Simulation summary

## Si4H, freestanding sheet, F substitution at the outermost H sites
PBEsol results
ionization energy: 6.37 eV

## Al2NP (R3m), (11-20) surface, 6.9 Å film
PBE results
ionization energy: 5.28 eV

## gamma-copper monoiodide (F-43m), (110) face, d_slab = 6.3 Å
PBE+D3(BJ) results
ionization energy: 4.89 eV
experimental value: CuI (F-43m): ionisation energy 5.2 eV

## trigonal ZrPI (P3m1), freestanding sheet, 2L
LDA results
remark: doubtful
ionization energy: 6.48 eV